Crystal & Case & Method & Remark & Result \\
\hline
dissociation of gaseous TaCl$_4$(OAc)⁻ into TaCl$_4$ and OAc⁻ & - & ωB97M-V//ωB97X-D3(BJ) & not checked against measurements & dissociation energy at 0 K 3.57 eV \\
clean Si(001)-2×1 & reaction SiH3CH3(g) → SiH2CH3* + H* (dissociative adsorption) at neighbouring atoms of two dimers in one row (bare Ge and bare Ge), 2.36 nm² cell & transition-state theory on r2SCAN+rVV10 & this method missed its lab check on barriers; a state with two lone dangling bonds may have a lower, spin-polarized form & log10 of the rate constant of crossing the barrier in s⁻¹ (from the adsorbed state, 800 °C) 9.4; log10 of the rate constant of crossing the barrier in s⁻¹ (from the adsorbed state, 1000 °C) 9.9 \\
an O vacancy holding two H in amorphous In-Ga-Zn oxide (In:Ga:Zn = 2:3:1) & mean over sites & DD-PBE0 & a learned potential made the glass; not checked against measurements; in r2SCAN it would probably ionise first at some sites; a larger cell would probably lower r2SCAN's barrier at some sites & lowest single-hop barrier (charge 0, from two H on metals to H2) 1.50 eV \\
amorphous In-Ga-Zn oxide (In:Ga:Zn = 1:2:1) & In atom (bonded to 6 O at 2.10 to 2.64 Å), defect-free, quenched sample 4 & HSE06 on r2SCAN geometries & such values missed their lab check, which had only other elements; a learned potential made the glass; the sign means little, as η is near 1 & quadrupole coupling C_Q of ¹¹⁵In -200 MHz \\